Calculated properties

formula & symmetry & case & method & remark & result \\
\hline
the reaction Si2H6* → SiH3SiH2* + H* on Ni-terminated δ-Ni2Si(100) (axes b < a < c) precovered with 5.7 Cl per nm² & - & 1.05 nm² cell & r2SCAN+rVV10//rev-vdW-DF2 & the same calculation in rev-vdW-DF2 missed its lab check on clean surfaces' barriers; the layer rearranges into a higher form than its reference, and a lower one may exist; it may split as it lands; the barrier may be too high, as the path starts above the reactants' lowest state; the saddle has no imaginary mode on a rigid slab & barrier height from the adsorbed reactant to the transition state 0.34 eV \\
non-crystalline In–Ga–Zn oxide with [In]:[Ga]:[Zn] = 5:1:3 & - & In atom (bonded to 5 O; to 6 O without the defect; 2.39 Å from the defect) at an O vacancy (charge +2; the missing O was bonded to 1 In, 1 Ga and 1 Zn; nearest metals Ga at 1.8 Å, Zn at 2.1 Å, In at 2.4 Å, Zn at 3.3 Å and In at 3.4 Å) & HSE06 on r2SCAN geometries & such values missed their lab check, which had only other elements; a learned potential made the glass & nuclear quadrupole interaction constant C_Q(¹¹⁵In) 142 MHz \\
hexagonal NbN & #187 & substitutional antimony impurity at the nitrogen site & DFT (r2SCAN) & - & Sb Bader charge -0.62 e; Sb site moment, m(Sb) 0 μ_B; relaxation volume 21.5 Å3; minimum Sb-Nb distance 2.45 Å; minimum Sb-N distance 2.96 Å \\
neutral complex [Mo(H$_{3}$SiO$_{4}$)(OH)$_{3}$(H$_{2}$O)] in water & - & trigonal bipyramidal, triplet, ligand bound by 1 O, protonated at O ×3; ligand, in any protonation state: silicate & B3LYP-D4/C-PCM with no outer waters & - & bond length between Mo and the ligand O atom 2.015 Å; smallest Mo–O bond length to a hydroxido ligand 1.909 Å; max. molybdenum–hydroxide bond length r(Mo–OH) 1.920 Å; d(Mo–OH2) 2.214 Å \\
SiO$_{2}$(101) (α-cristobalite, 4.9 single silanols/nm²) & - & band of the O-H stretch of weakly hydrogen-bonded OH bonded to Si (the lower in wavenumber of 2 such; one mode per cell) at the reacting site after the step O-H* + MoCl5 → O-MoCl4* + HCl, cell area 1.6 nm² & DFT (PBEsol) & the product may have lower forms & average length of the stretching bonds 0.983 Å \\
Mn interstitial in a-Si$_{2}$N$_{2}$O & - & net charge +1, Fermi energy at midgap, cell average over ground-state sites & DFT (r2SCAN) & not checked against measurements; a learned potential made the glass; the guest binds to a flaw of the glass in some cells & E$_{sol}$ (ref. bulk Mn) 1.07 eV; insertion energy relative to an isolated Mn atom -2.15 eV \\
Si2N2O on Si(001) & - & O atom (bonded to 2 Si at 1.61 to 1.62 Å with an angle of 130°; 3.0 Å from the defect's centre; 1.8 Å into the amorphous Si2N2O from the interface) at a Si dangling bond (backed by three Si) with added F (charge 0; 0.3 Å into the Si from the interface) in a stack & PBEsol ΔSCF on HSE06 geometries & atoms' shifts narrowly missed their lab check; one small model of the interface & O 1s chemical shift from the average binding energy in the bulk-like region of the amorphous Si$_{2}$N$_{2}$O in the absence of the defect 0.42 eV; initial-state part of ΔE$_{B}$(O 1s) w.r.t. the mean E$_{B}$ of interior sites in amorphous Si$_{2}$N$_{2}$O with the defect absent 0.41 eV; O 1s final-state shift, referenced to the mean peak position in the interior of the pristine amorphous Si$_{2}$N$_{2}$O 0.01 eV \\
near-interface Si dangling-bond defect backed by one Si and two O in SiO$_{2}$ on Si(111) & - & 1.4 Å into the amorphous SiO2 from interface 1, total charge 0, reaction: Si• + H2O → Si-OH + H & r2SCAN+rVV10 & one path at one site in one model; the bonds that change differ from those named; the released atom ends up bonded, not free; an end point may not be fully relaxed; only one step of a longer route, starting from an intermediate; not checked against measurements & energy at the top of the minimum-energy path relative to the unreacted neutral dangling bond and isolated H$_{2}$O -0.72 eV; relative energy of the final state (zero: separated neutral dangling bond and H$_{2}$O gas molecule) -1.39 eV \\
gas-phase protolysis Mo((CH3)3CN)2(N(CH3)2)2 + CH3OH → Mo((CH3)3CN)2(N(CH3)2)(CH3O) + HN(CH3)2 & - & - & ωB97X-D3(BJ) & - & interatomic distance R(Mo-O) of the newly created bond in the first product 1.91 Å; Mo–O Mayer bond order in the first product (new bond) 0.84; Hirshfeld partial charge on the Mo atom of the first product 0.79 e; H–N internuclear separation for the new bond in the second-listed product 1.01 Å; Mayer bond order between the newly bonded H and N atoms in the second product 0.98 \\
ZrCp(NMe2)3 adsorbed on bare β-Si3N4(0001) & - & non-dissociative adsorption, θ = 0.67 nm⁻² & HSE06-D3//r2SCAN+rVV10 & not checked against measurements; partly dissociated, with a bond stretched by over 18%; the surface is metastable, as it has a lower form & energy of adsorption, negative when adsorption is favorable -8.21 eV \\
Si-C bond oxidation of SiF$_{3}$-CH$_{2}$SiH$_{3}$ (cluster model for SiC or SiCO) by aqueous H$_{2}$O$_{2}$/F⁻ & - & nonconcerted oxidation, 3 additional explicit H₂O, 1 M preformed etchant complex & r2SCAN-D4/SMD//B3LYP-D4 & this method missed its lab check; in ωB97M-V/SMD it lies below a neighboring minimum, so is no barrier from that side & Gibbs free energy change from the free reactants to the second transition state (formation of the Si–O bond and 2 hydrogen transfers) at 25 °C 31.2 kJ/mol \\
the reaction Co(tmeda)* → Co* + tmeda* on Co/Si-terminated CoSi2(110) & - & tmeda: tetramethylethylenediamine & harmonic transition-state theory on rev-vdW-DF2 & this method missed its lab check on barriers; the saddle is mainly another motion than the bond's breaking & base-10 logarithm of the forward reaction rate constant in s⁻¹ at 200 °C 7.5; base-10 logarithm of the forward reaction rate constant in s⁻¹ at 300 °C 8.5; base-10 logarithm of the forward reaction rate constant in s⁻¹ at 400 °C 9.1; log10 of the reverse rate constant in s⁻¹ at 300 °C, per site at unit coverages 3.8 \\
gas-phase abstraction step Al(CH$_{3}$CH(CH$_{3}$)O)(CH$_{3}$)$_{2}$ + CF$_{3}$ → Al(CH$_{3}$CH(CH$_{2}$)O)(CH$_{3}$)$_{2}$ + CHF$_{3}$ & - & - & CCSD(T)//ωB97X-D3(BJ) & - & enthalpy change of the reaction at 298 K -16.9 kJ/mol \\
reactant complex of the gas-phase ligand exchange Cu(iPr-amd) + SiCl4 → CuCl + SiCl3N(C(CH3)(NCH(CH3)2))(CH(CH3)2) & - & singlet; iPr-amd: N,N'-diisopropylacetamidinate & ωB97X-D3(BJ) & - & r(Si–N) for the bond made in the reaction 4.19 Å; Mayer bond order of the new Si–N bond made by the reaction 0.00 \\
pristine (111) facet of Ir & - & ordered monolayer of the carboxylic acid C8H8O2 (R-COOH → RCOO* + ½ H2, R = benzyl), areal density 3.93 nm⁻², 2-molecule supercell & r2SCAN+rVV10 on rev-vdW-DF2 geometries & not checked against measurements; a thicker slab probably binds a little more strongly & monolayer formation energy per molecule from the uncoated substrate and the vapor (negative values favorable) -1.61 eV \\
single Mg adatom at a type-A step edge (square microfacet) of Co(0001) & - & - & transition-state theory on RPBE & the same calculation in r2SCAN+rVV10 missed its lab check on barriers; the prefactor is assumed, and may be tenfold off & k$_{ex}$,down per path (T = 25 °C) 0.018 s⁻¹; k$_{ex}$,down per path (T = 100 °C) 11 s⁻¹; k$_{ex}$,down per path (T = 250 °C) 17000 s⁻¹; k$_{ex}$,down per path (T = 400 °C) 960000 s⁻¹ \\